Calculated properties

Sr₃PbO₄ in Amm2 (+4.5% biaxial strain parallel to (100)) was studied in r²SCAN, where its distance from Pb to its farthest first-shell neighbor equals 3.166 Å and its strain along the (100) plane normal equals -2.390 %.

Within HSE, Pb₃Sn₃SeS₅ in Cm (+0.75% biaxial strain parallel to (100)) is found to have a distance from Pb to its farthest first-shell neighbor of 2.792 Å and a strain along the (100) plane normal of -0.472 %.

Pb₃CdSe₄ in C2/m (-0.75% biaxial strain parallel to (010)) was studied in r²SCAN, where its distance from Pb to its farthest first-shell neighbor equals 3.173 Å and its strain along the (010) plane normal equals 0.710 %.

Within r²SCAN, Pb2O3 in P21/c (+3% uniaxial strain along [100]) is found to have a distance from Pb to its farthest first-shell neighbor of 3.105 Å and an average lateral strain of -0.754 %.

Within r²SCAN, ZnPbSn2P3Sb in P1 is found to have a distance from Pb to its farthest first-shell neighbor of 2.975 Å.

Within r²SCAN, In₂PbBr₂I₂ in C2/m (+0.8% biaxial strain parallel to (100)) is found to have a distance from Pb to its farthest first-shell neighbor of 3.232 Å and a strain along the (100) plane normal of -0.885 %.

Sn3PbSi2 in Imm2 (+1.2% biaxial strain in the (100) plane) was studied in r²SCAN, where its distance from Pb to its farthest first-shell neighbor equals 2.871 Å and its strain along the (100) plane normal equals -0.719 %.